{"formula": "free-standing rutile (P42/mnm) TiO2(110) slab with 4 cation layers", "case": "2 by 1 cell, each surface having taken up 2 HF for every 38 Å²", "xc": "r2SCAN+rVV10", "remark": "not checked against measurements; these methods wrongly put other TiO2 phases below rutile", "energy relative to the bulk rutile (P42/mnm) phase and free HF at 0 K [meV per cation]": -104.2}
{"formula": "α-Al2O3", "sg": "R-3c", "case": "Sb on Al's site, charge +1, spin 1/2, about C3 symmetry, nucleus: Al with 6 O at 1.83 to 2.00 Å, 3.47 Å from the atom with the most spin, mean of 3 alike", "xc": "DFT-HSE06", "remark": "this charge is never the stable one; the isotropic part lacks core polarization", "principal ²⁷Al hyperfine value (smallest in size) [MHz]": -1.03, "principal ²⁷Al hyperfine value (middle in size) [MHz]": -2.32, "principal ²⁷Al hyperfine value (largest in size) [MHz]": -2.74}
{"formula": "amorphous oxide with a metal composition of In:Ga:Zn = 4:1:1", "case": "O atom (bonded to 2 In and 1 Ga at 1.91 to 2.12 Å), defect-free quenched configuration #4", "xc": "LAK on r2SCAN geometries", "remark": "such values missed their lab check; a learned potential made the glass", "quadrupole coupling C_Q of ¹⁷O [MHz]": 3.05}
{"formula": "bare MgO (100) substrate", "case": "Si atom (bonded to N and 3 C) of intact adsorbed SiMe3(NMe2), surface concentration Γ = 0.71 nm⁻²", "xc": "r2SCAN ΔSCF on r2SCAN+rVV10 geometries", "remark": "not checked against measurements", "core-level Si 2p3/2 binding-energy shift (relative to Si bonded to N and 3 C in gaseous SiMe3(NMe2)) [eV]": -0.11, "initial-state part of the Si 2p3/2 shift (relative to Si bonded to N and 3 C in gaseous SiMe3(NMe2)) [eV]": 0.76, "final-state (screening) part of the Si 2p3/2 shift (relative to Si bonded to N and 3 C in gaseous SiMe3(NMe2)) [eV]": -0.87}
{"formula": "NH2/NH-terminated β-Si3N4(0001) (6.0 NH2/nm², 6.0 NH/nm²)", "case": "etch step (*N)2(*NH)SiF + H2O(g) → (*N)2SiF(OH)···*NH2 (H2O adding across the Si-N back bond (to *NH); biaxially strained by -4%), cell area 1.38 nm²", "xc": "transition-state theory on HSE06-D3(BJ)//r2SCAN+rVV10 with a CCSD(T) cluster correction", "remark": "r2SCAN+rVV10 missed its lab check on barriers", "log10 of the rate of crossing the barrier in s⁻¹ (from the gas at 1 Torr, per free site, 25 °C)": -26.6, "log10 of the rate of crossing the barrier in s⁻¹ (from the gas at 1 Torr, per free site, 250 °C)": -14.5, "log10 of the rate of crossing the barrier in s⁻¹ (from the gas at 1 Torr, per free site, 600 °C)": -8.0, "log10 of the rate constant of crossing the barrier in s⁻¹ (from the adsorbed state, 25 °C)": -22.9, "log10 of the rate constant of crossing the barrier in s⁻¹ (from the adsorbed state, 250 °C)": -8.4, "log10 of the rate constant of crossing the barrier in s⁻¹ (from the adsorbed state, 600 °C)": -0.7}
{"formula": "hydroxylated (101) face of α-cristobalite SiO2 with 4.9 OH nm⁻² present as single silanols", "case": "band of the O-H stretch of OH bonded to Hf (the 2nd highest in wavenumber of 3 such; one mode per cell) at the reacting site before the step Hf-O-H* + SiH3(NiPr2) → Hf-O-SiH3* + HNiPr2 (earlier: HfCl4 binds at O-H and loses Cl as HCl, then H2O replaces the grafted group's Cl with OH, releasing HCl (three times)), 1.6 nm² surface cell", "xc": "rev-vdW-DF2", "mean length of the stretching bonds [Å]": 0.969}
{"formula": "gaseous C2F5COF", "case": "name: pentafluoropropionyl fluoride", "xc": "ωB97M-V//ωB97X-D3(BJ)", "C 2p share of the extra electron's orbital in the relaxed anion [%]": 42, "O 2p share of the extra electron's orbital in the relaxed anion [%]": 31, "C 2s share of the extra electron's orbital in the relaxed anion [%]": 11, "F 2p share of the extra electron's orbital in the relaxed anion [%]": 8, "share of the extra electron's orbital in the relaxed anion that lies outside the free atoms' occupied shells [%]": 8, "root-mean-square radius of the extra electron's orbital in the relaxed anion [Å]": 1.6}
{"formula": "gaseous Ir(cod)⁻", "case": "triplet, anion of: (1,5-cyclooctadiene)iridium", "xc": "PBE0-D3(BJ)//ωB97X-D3(BJ)", "electronic energy of the singlet relative to the triplet [eV]": 0.32}
{"formula": "isolated Co adatom on Mo(110) with 25% Sn in the top layer", "xc": "DFT-PBEsol", "remark": "the same calculation in r2SCAN+rVV10 missed its lab check on metal adatoms; the added element's arrangement is assumed", "adsorption energy from the free atom (negative if bound) [eV]": -4.695}
{"formula": "TiSi2(001) (Strukturbericht C54, clean surface)", "case": "surface Si atom (bonded to 3 Si and 4 Ti, and to C of the adsorbate; 0.1 Å above the adsorbate-free surface's top heavy atom) beside intact adsorbed pyrrole, surface concentration Γ = 0.64 nm⁻²", "xc": "r2SCAN on r2SCAN+rVV10 geometries", "remark": "the thin slab distorts; the surface is metastable, as it has a lower form", "Bader charge of Si (ground state) [e]": 0.08, "Bader charge of Si (with the core hole, counting its charge) [e]": -0.65}
{"formula": "Ca1 In1 Pt1", "sg": "Pnma, No. 62", "case": "r²SCAN geometry, b < a < c setting", "xc": "DFT-HSE06", "mean Fermi velocity [×10⁵ m/s]": 7.70}
{"formula": "amorphous In-Ga-Zn oxide (In:Ga:Zn = 10:1:1)", "case": "O atom (bonded to 3 In and 1 Zn; 2.77 Å from the defect) at an O vacancy holding two H (charge 0; as two H on metals; the missing O was bonded to 3 In and 1 Zn; nearest metals In at 2.1 Å, In at 2.2 Å, Zn at 2.3 Å, In at 3.1 Å and In at 3.2 Å)", "xc": "DFT-r2SCAN", "remark": "not checked against measurements; a learned potential made the glass; with the core hole its sign may differ", "initial-state O 1s binding-energy shift (relative to its element's mean in the defect-free film) [eV]": -0.29, "initial-state O 1s binding-energy shift (relative to the same atom without the defect) [eV]": -0.01}
{"formula": "first intermediate in the aqueous cleavage of the Si-N bond of Si(NH2)F2-NH2 (a cluster model of silicon nitride) by water", "case": "3 further explicit waters, in pure water, associative path; at this point: adduct", "xc": "B3LYP-D4/C-PCM", "Si-N distance (bond to the leaving group) [Å]": 1.725, "Si-O distance (new bond) [Å]": 1.985, "angle between the new bond and the bond to the leaving group [degrees]": 85}
{"formula": "anatase TiO2:Mg,Ta (4 Mg and 8 Ta at Ti sites, 12-formula-unit cell)", "case": "lowest-energy configuration in the search, zero-stress geometry, symmetry P-1", "xc": "r2SCAN+rVV10", "remark": "not checked against measurements", "shortest lattice constant [Å]": 3.880, "middle lattice constant [Å]": 3.894, "longest lattice constant [Å]": 9.952, "volume per formula unit [Å³]": 37.59, "largest displacement from an ideal site [Å]": 0.14}
{"formula": "InGaZnO4", "sg": "P2/m", "case": "W on In's site next to interstitial H, with its cations ordered, on the In site with 6 O neighbours at a mean 2.19 Å, net spin 1 μB at charge +3 and 2 μB at charge +2", "xc": "DFT-HSE06", "remark": "the pair isn't bound at some charges; such values missed their lab check", "relaxation energy (charge +3, from the geometry of charge +2) [eV]": 0.91, "Huang Rhys factor (charge +3, from the geometry of charge +2)": 20, "effective phonon energy (charge +3, along the +3/+2 configuration coordinate) [meV]": 40, "effective phonon energy (charge +2, along the +3/+2 configuration coordinate) [meV]": 38, "emission width at 0 K (hole capture at charge +2) [eV]": 0.48}
{"formula": "cyclo[C(CHCH2)CHCHCHCHCH] adsorbed on Ru(10-11)", "xc": "detailed balance with unit sticking on RPBE//rev-vdW-DF2", "remark": "the same calculation in rev-vdW-DF2 missed its lab check on binding energies", "log10 of the desorption rate constant in s⁻¹ (200 °C)": 1.2, "log10 of the desorption rate constant in s⁻¹ (300 °C)": 4.4, "log10 of the desorption rate constant in s⁻¹ (400 °C)": 6.7}
{"formula": "B2 C1 Ir2 La1", "sg": "I4/mmm, No. 139", "case": "DFT-r2SCAN optimised crystal structure", "xc": "r2SCAN + Boltzmann transport with a constant relaxation time", "remark": "this method missed its lab check on Hall coefficients for a constant mean free path", "ordinary weak-field Hall coefficient at 295 K (negative if electron-like) (field along a) [×10⁻¹⁰ m³/C]": 3.31, "ordinary weak-field Hall coefficient at 295 K (negative if electron-like) (field along c) [×10⁻¹⁰ m³/C]": 0.980, "ordinary weak-field Hall coefficient at 295 K (negative if electron-like) (averaged over directions) [×10⁻¹⁰ m³/C]": 2.54}
{"formula": "S at the CSL interface of Ir(111) with two graphene layers", "case": "solute density one per 0.83 nm², 13:16 coincidence cell, 13.9° rotation, graphene strained by -0.5% and -0.5%", "xc": "r2SCAN+rVV10", "remark": "the same calculation in r2SCAN missed its lab check; an idealized interface, with no sites tried inside the graphene", "Rice-Wang change in the work of separation per solute atom (negative if embrittling) (solute on the Ir fracture surface) [eV]": -1.55, "change in the work of separation per area (solute on the Ir fracture surface) [J/m²]": -0.30}
{"formula": "an isolated pair of neutral Cl and Tl atoms", "case": "lowest electronic state found, relative to the separate atoms", "xc": "scalar-relativistic ωB97M-V", "remark": "not checked against measurements", "interaction energy (0.7 Å apart) [eV]": 660.6, "interaction energy (0.8 Å apart) [eV]": 398.6, "interaction energy (0.9 Å apart) [eV]": 246.5}
{"formula": "gaseous BOCl2⁻", "case": "singlet, anion of: dichlorooxoboron", "xc": "ωB97X-D3(BJ)", "B-O distance [Å]": 1.251, "B-Cl distance (center to ligand) [Å]": 1.872, "Cl-B-Cl angle [degrees]": 108, "Cl-B-O angle [degrees]": 126}
{"formula": "Si(110):H with one Si–H bond per top-layer atom", "case": "Si2H6 adsorbed, surface cell area 1.25 nm²", "xc": "transition-state theory on ωB97M-V//r2SCAN+rVV10", "remark": "not checked against measurements", "log10 of the rate constant of molecular desorption in s⁻¹ (150 °C)": 12.5, "log10 of the rate constant of molecular desorption in s⁻¹ (250 °C)": 13.0}
{"formula": "B2 ScCu", "sg": "Pm-3m, No. 221", "case": "DFT-r2SCAN optimised crystal structure", "xc": "PBEsol + Boltzmann transport with a constant relaxation time", "remark": "the same calculation in r2SCAN missed its lab check on Hall coefficients for a constant mean free path", "ordinary weak-field Hall coefficient at 295 K (negative if electron-like) [×10⁻¹⁰ m³/C]": 0.434}
{"formula": "dissociation of Mo(NH)(PF3)2* into Mo(PF3)2* and NH* on Mo/N-terminated β-Mo2N(001)", "xc": "optB88-vdW//rev-vdW-DF2", "remark": "this method puts whole depositions too far uphill", "reaction energy (each species adsorbed separately) [eV]": -0.07}
{"formula": "gaseous CrS", "case": "name: chromium monosulfide", "xc": "binary-encounter-Bethe (BEB) theory on Hartree-Fock orbitals with an ωB97M-V threshold", "remark": "not checked against measurements; its ionization threshold is unsure; Hartree-Fock's electronic state may differ from DFT's; spin-contaminated", "total electron-impact ionization cross section at 50 eV [Å²]": 7.64, "total electron-impact ionization cross section at 70 eV [Å²]": 7.71, "total electron-impact ionization cross section at 100 eV [Å²]": 7.32, "total electron-impact ionization cross section at 200 eV [Å²]": 5.73, "total electron-impact ionization cross section at 500 eV [Å²]": 3.40, "total electron-impact ionization cross section at 1000 eV [Å²]": 2.08}